At the MACE-MPA-0 (machine-learned potential) level, monoclinic YLuSi2O7 (C2/c, monoclinic) shows a bulk modulus of 144 GPa. At the MACE-MPA-0 (machine-learned potential) level, cubic NiTl4 (Im-3m, cubic) (at 2 gigapascals) shows a bulk modulus of 46 GPa. At the PET-OMat-S (machine-learned potential) level, B2 TiRu (Pm-3m) shows a bulk modulus of 206 GPa. At the GGA-PBE level, rhombohedral K4ZnSbAs (R3m, rhombohedral) shows a bulk modulus of 14 GPa.